Calculated properties

[r²SCAN, from the optical spectrum] ordered CaGe0.5Si1.5 (space group Imm2, No. 44): ωp,intra = 4.11 eV
[r²SCAN+U] Bi4Ti3O12 (space group I-43d, No. 220): bulk modulus K = 43 GPa
[r²SCAN+rVV10] GeS2 (space group C2/c): static εr = 6.3
[DFT-r2SCAN] W3N2 (space group R-3m): cell volume per atom = 11.3 Å³ per atom